Calculated properties

HSE06 gives Bi_{Au} (6-fold site) in nickel gold telluride (Ni₃Au₃Te₈) in No. 166 (1 in 6) a ΔE_sub of 0.18 eV.
vdW-DF2 predicts that C_{N} (next to 2 Ge) in Y₂ZnGeN₄ in No. 6 (1 in 16) (remark: doubtful: it includes the strain energy of another functional's geometry) has a ΔE_sub of 2.01 eV.
r2SCAN gives Au substituting for Mn in Sc2MnS4 in C2/m (1 in 4) a ΔE_sub of 3.21 eV.
LDA predicts that Al_{Si} (site 2 of 5) in Ge₆Si₅C in No. 25 (1 in 20) (remark: doubtful: it includes the strain energy of another functional's geometry) has a ΔE_sub of -0.31 eV.
r²SCAN+rVV10 gives Mn_{Pt} in Pt-Zn compound PtZn₃ in No. 221 (1 in 8) a ΔE_sub of 1.20 eV.
PBEsol gives Pt substituting for Al in B2 NiAl in Pm-3m (1 in 16) a ΔE_sub of 0.57 eV.
MACE-MPA-0 (machine-learned potential) gives Sb_{Te} in palladium manganese telluride (Pd₂MnTe₄) in No. 141 (1 in 16) a ΔE_sub of 0.26 eV.
LDA predicts that Fe_{Ni} in yttrium nickel germanide (Y₂NiGe₃) in No. 191 (1 in 4) (remark: doubtful: it includes the strain energy of another functional's geometry) has a ΔE_sub of 1.16 eV.
LDA gives Cl substituting for S in Hg2ZnSTe2 in I-4m2 (1 in 5) (remark: doubtful: it includes the strain energy of another functional's geometry) a ΔE_sub of -0.05 eV.
LDA gives Ga_{In} (site 2 of 2) in Mg-Rh-In compound Mg₁₂RhIn₃ in No. 123 (1 in 6) (remark: doubtful: it includes the strain energy of another functional's geometry) a ΔE_sub of 0.11 eV.
r2SCAN gives Sn_{Sb} (site 3 of 3) in lanthanum iridium silver antimonide (La₂Ir₃AgSb₄) in No. 21 (1 in 12) a ΔE_sub of 0.31 eV.
PBEsol gives Pt substituting for Pd in Pd2Cu13 in P-1 (1 in 4) a ΔE_sub of -0.14 eV.
r²SCAN+SOC gives Si_{Ge} in barium nickel germanide (BaNiGe) in No. 62 (1 in 8) (remark: doubtful: it includes the strain energy of another functional's geometry) a ΔE_sub of 0.07 eV.
GAM gives Zn_{Al} (15-fold site) in iron aluminum silicide (Fe₃Al₂Si₃) in No. 2 (1 in 8) a ΔE_sub of 0.98 eV.
vdW-DF3-opt2 predicts that Sn_{Al} (site 1 of 2) in scandium aluminum oxide (Sc₉Al₃O₂) in No. 164 (1 in 6) (remark: doubtful: it includes the strain energy of another functional's geometry) has a ΔE_sub of -0.57 eV.
HSE06+D3(BJ) predicts that Rh_{Si} (site 2 of 2) in SiSe₂ in No. 14 (1 in 8) has a ΔE_sub of 1.93 eV.
r2SCAN predicts that Au substituting for Zn in Cd3ZnSe3Te in Pm (1 in 4) has a ΔE_sub of 2.27 eV.
r2SCAN gives Os_{Fe} in titanium iron oxide (TiFeO₄) in No. 119 (1 in 5) (remark: doubtful) a ΔE_sub of -0.22 eV.
optPBE-vdW predicts that Zn_{Au} (6-fold site) in gold copper indium antimonide (Au₇CuIn₂Sb₂) in No. 69 (1 in 14) (remark: doubtful) has a ΔE_sub of 0.39 eV.
PBEsol predicts that In_{Si} in naquite (FeSi) (1 in 16) has a ΔE_sub of 3.41 eV.
PBEsol gives Mo substituting for Sc in 2H-ScCuO2 in P63/mmc (1 in 8) a ΔE_sub of 5.84 eV.
PBEsol gives Ga substituting for B in AlBNP in Pmc21 (1 in 8) a ΔE_sub of 0.37 eV.
PET-OMat-S (machine-learned potential) predicts that C substituting for B in IrB in P-6m2 (1 in 18) has a ΔE_sub of 2.64 eV.
r²SCAN+rVV10 gives Ga_{B} (site 3 of 4) in iron cobalt nickel boride (FeCo₂NiB₄) in No. 6 (1 in 16) a ΔE_sub of 2.82 eV.
HSE06 gives Bi_{Ni} in CaF2-type NiSi₂ (1 in 16) (remark: doubtful) a ΔE_sub of 6.78 eV.
r2SCAN predicts that In_{Hg} (site 2 of 2) in CuHgSeBr in No. 51 (1 in 8) has a ΔE_sub of 0.18 eV.
r2SCAN predicts that Ni_{Pd} (8-fold site) in Mg-Pd-Al compound Mg₃Pd₄Al₂ in No. 164 (1 in 16) has a ΔE_sub of 0.98 eV.
optB86b-vdW gives Ga_{Se} in YSeO₃F in No. 14 (1 in 4) (remark: doubtful: it includes the strain energy of another functional's geometry) a ΔE_sub of 0.62 eV.
r²SCAN+SOC predicts that W_{Zr} (site 1 of 2) in hafnium zirconium carbide (HfZr₄C₅) in No. 12 (1 in 12) (remark: doubtful: it includes the strain energy of another functional's geometry) has a ΔE_sub of 2.03 eV.
r2SCAN gives Cl_{O} (site 1 of 4) in barium ruthenium oxide (Ba₄Ru₃O₁₀) in No. 64 (1 in 20) a ΔE_sub of 1.77 eV.
SevenNet-0 (machine-learned potential) predicts that Bi_{Si} in cubic Mg₂Si (1 in 16) has a ΔE_sub of -0.06 eV.
optB86b-vdW predicts that As_{Si} in iridium nickel silicide (Ir₃NiSi₂) in No. 115 (1 in 8) (remark: doubtful: it includes the strain energy of another functional's geometry) has a ΔE_sub of 1.27 eV.